Simulation summary

compound & space group & case & theory & remark & result \\
\hline
ordered Ta$_{0.5}$Nb$_{0.5}$Sn$_{2}$ & I4/mcm & lead atom occupying a tin lattice site, 1 out of 16 & r²SCAN-L & - & density of states within about 0.4 eV of the Fermi energy 0.569 states/eV per atom \\
NiCu5Al6 & Cmmm & neutral Cu vacancy (site 2 of 3), 36-atom cell & r2SCAN meta-GGA & - & density of states within about 0.4 eV of the Fermi energy 0.206 states/eV per atom \\
Cr2B & I4/mcm & O substituting for B, 12.5% O & TASK & - & density of states within about 0.4 eV of the Fermi energy 0.766 states/eV per atom \\
CuIr$_{2}$Ti & P4/mmm & nickel atom occupying a copper lattice site, 1 out of 8 & HSE06 hybrid DFT & - & density of states within about 0.4 eV of the Fermi energy 0.610 states/eV per atom \\
Ta2Pd9Au & P4/mmm & - & vdW-DF-C09 & - & density of states within about 0.4 eV of the Fermi energy 0.305 states/eV per atom \\
FeBiO4 & Cmmm & neutral Bi vacancy, 24-atom cell & r2SCAN meta-GGA & - & density of states within about 0.4 eV of the Fermi energy 0.230 states/eV per atom; spin polarisation in the vicinity of the Fermi level 24.13 %; net spin magnetisation per cell 14.97 Bohr magnetons; largest local spin magnetic moment μ$_{spin}$ 3.133 Bohr magnetons \\
Sc$_{4}$CNSe$_{2}$ & P2/m & - & r²SCAN-L & - & density of states within about 0.4 eV of the Fermi energy 0.294 states/eV per atom \\
Ta3B4 & Immm & Pb substituting for Ta (7-fold site), 1 in 15 & HSEsol & - & density of states within about 0.4 eV of the Fermi energy 0.229 states/eV per atom \\
RhTi$_{2}$ & I4/mmm & indium atom occupying a rhodium lattice site, doped with 5.56% indium & HSEsol & - & density of states within about 0.4 eV of the Fermi energy 0.361 states/eV per atom \\
NiZr$_{3}$Hf$_{3}$Sb$_{2}$ & P31m & - & SOGGA & - & density of states within about 0.4 eV of the Fermi energy 0.738 states/eV per atom \\
AlAgAu$_{2}$Te$_{4}$ & I$\bar{4}$2m & - & r²SCAN+rVV10 & - & density of states within about 0.4 eV of the Fermi energy 0.525 states/eV per atom \\
Cu$_{4}$Ag$_{5}$ & I4mm & neutral silver vacancy defect (site 4 of 5), 36 atoms/cell & HSE12 & - & density of states within about 0.4 eV of the Fermi energy 0.227 states/eV per atom \\
Au3Ag3In2 & P3m1 & neutral Ag-on-In antisite (next to 3 Ag and 6 In), 32-atom cell & r2SCAN meta-GGA & - & density of states within about 0.4 eV of the Fermi energy 0.291 states/eV per atom \\
PtPd9Bi2 & P4/mmm & neutral Bi interstitial, 24-atom cell & DFT (PBEsol) & - & density of states within about 0.4 eV of the Fermi energy 0.786 states/eV per atom \\
Al$_{4}$FeMn$_{3}$ & P4/mmm & neutral manganese vacancy defect (next to 8 Al and 6 Mn), 32 atoms/cell & r2SCAN meta-GGA & doubtful & density of states within about 0.4 eV of the Fermi energy 0.618 states/eV per atom; spin polarisation in the vicinity of the Fermi level -30.09 %; net spin magnetisation per cell 30.52 Bohr magnetons; largest local spin magnetic moment μ$_{spin}$ 2.950 Bohr magnetons \\
InCu$_{2}$AuS$_{4}$ & I$\bar{4}$2m & - & r²SCAN+SOC & doubtful: the average over energy may be far from the value at the Fermi level itself, and can even change the other way & density of states within about 0.4 eV of the Fermi energy 0.571 states/eV per atom \\
SnZnCa & F$\bar{4}$3m & neutral tin vacancy defect, 24 atoms/cell & DFT (PBEsol) & - & density of states within about 0.4 eV of the Fermi energy 0.222 states/eV per atom \\
SnZrS$_{2}$Te$_{2}$ & P3m1 & bismuth atom occupying a tin lattice site (next to 6 S), 1 out of 8 & HSE12s & - & density of states within about 0.4 eV of the Fermi energy 0.198 states/eV per atom \\
In$_{2}$Au$_{3}$PdCa$_{2}$ & P3m1 & neutral gold vacancy defect (next to 1 Au, 4 Ca, 3 In and 3 Pd), 32 atoms/cell & WC & - & density of states within about 0.4 eV of the Fermi energy 0.446 states/eV per atom \\
CoMn$_{2}$Ge & F$\bar{4}$3m & - & r2SCAN meta-GGA & - & density of states within about 0.4 eV of the Fermi energy 0.602 states/eV per atom; spin polarisation in the vicinity of the Fermi level -38.38 %; largest local spin magnetic moment μ$_{spin}$ 3.832 Bohr magnetons \\
RhSr$_{3}$N$_{3}$ & P6$_{3}$/m & - & HSE12s & - & density of states within about 0.4 eV of the Fermi energy 0.130 states/eV per atom \\
AlB2-type NbB2 & P6/mmm & - & DFT-LDA & - & density of states within about 0.4 eV of the Fermi energy 0.347 states/eV per atom \\
Sr2Pt3AgSn4 & P-4m2 & neutral Ag-on-Pt antisite (4-fold site), 30-atom cell & mBEEF & - & density of states within about 0.4 eV of the Fermi energy 0.417 states/eV per atom \\
NiAs-type TiSe & P63/mmc & Sb substituting for Ti, 1 in 18 & DFT (PBEsol) & - & density of states within about 0.4 eV of the Fermi energy 0.675 states/eV per atom \\